First-principles data

1. monoclinic TaVTe₃ (space group C2/m): HSE calculated minimum direct energy gap 0.14 eV
2. CsKBi2O4 (space group C2): HSE calculated bandgap energy 3.18 eV
3. triclinic C₃₂H₂₄N₆O₂ (space group P1̄): HSE calculated bandgap energy 3.92 eV
4. triclinic C₂₀H₂₆CoF₈N₄O₁₀ (space group P1̄): r2SCAN+rVV10 N 2p orbital occupancy per atom 2.5, occupied N 2p band center relative to the valence band maximum -6.65 eV, H 1s orbital occupancy per atom 0.6, occupied H 1s band center relative to the valence band maximum -6.78 eV, Co 3d orbital occupancy per atom 7.2, occupied Co 3d band center relative to the valence band maximum -1.74 eV
5. CaIr2In5 (space group Immm): r²SCAN average QTAIM atomic volume of Ca 16.2 Å^3, average QTAIM atomic volume of Ir 27.3 Å^3, average QTAIM atomic volume of In 22.1 Å^3
6. hexagonal HfTe₂ (hafnium ditelluride) (space group P6₃mc): r2SCAN+rVV10 L* (CIELAB colour) 72, a* value 3, CIELAB yellow-blue coordinate b* 28, colour coordinate C* (CIELAB) 28
7. orthorhombic YHfAg₆ (space group Pmm2): r²SCAN total DOS at the Fermi energy calculated with SOC 0.44 per eV per atom
8. Dy5(BO3)2F9 (space group C2/c): HSE (remark: 4f levels left out) calculated bandgap energy 7.98 eV
9. CaMgSnF6 (space group P312): r²SCAN electric field gradient Vzz at Ca 2.96 ×10²¹ V/m², asymmetry parameter η of the Ca EFG tensor 0.00, Ca quadrupolar coupling constant CQ (absolute value) 2.92 MHz, highest ν_NQR(Ca) 0.626 MHz, electric field gradient Vzz at Mg 0.29 ×10²¹ V/m², asymmetry parameter η of the Mg EFG tensor 0.00
10. AlTi3N2 (space group P63/mmc): r²SCAN Al 3p contribution to N(EF) in states per eV per Al atom 0.074, Ti 3d contribution to N(EF) in states per eV per Ti atom 0.84, N 2p contribution to N(EF) in states per eV per N atom 0.14
11. tetragonal LaRuPdSi₂ (space group I4̄m2): r²SCAN spectral width of the hyperbolic regime 0.00 eV, average interband ε₂ between 800 and 2500 nm 29
12. tetragonal Y₂Pd₄Ga₃Ge (space group P4̄m2): r²SCAN Y 4d contribution to N(EF) in states per eV per Y atom 0.72, Pd 4d contribution to N(EF) in states per eV per Pd atom 0.29, Ga 4s contribution to N(EF) in states per eV per Ga atom 0.032, Ga 4p contribution to N(EF) in states per eV per Ga atom 0.48, Ge 4s contribution to N(EF) in states per eV per Ge atom 0.022, Ge 4p contribution to N(EF) in states per eV per Ge atom 0.23
13. orthorhombic ScPt₃In₂ (space group Cmmm): r²SCAN total DOS at the Fermi energy calculated with SOC 0.28 per eV per atom
14. tetragonal NaBa₄Al₂B₈O₁₈Br₃ (space group P4₂nm): r²SCAN electric field gradient Vzz at Na -1.38 ×10²¹ V/m², asymmetry parameter η of the Na EFG tensor 0.10, Na quadrupolar coupling constant CQ (absolute value) 3.48 MHz, highest ν_NQR(Na) 1.74 MHz, electric field gradient Vzz at Ba 8.71 ×10²¹ V/m², asymmetry parameter η of the Ba EFG tensor 0.97
15. orthorhombic Na₃CaEu₂BiSb₂ (space group Amm2): r2SCAN+rVV10 average volume per atom 30.0 Å³/atom
16. Mg3Ag3Au2 (space group Pmmm): r²SCAN L* (CIELAB colour) 95, a* value -4, CIELAB yellow-blue coordinate b* 8, colour coordinate C* (CIELAB) 9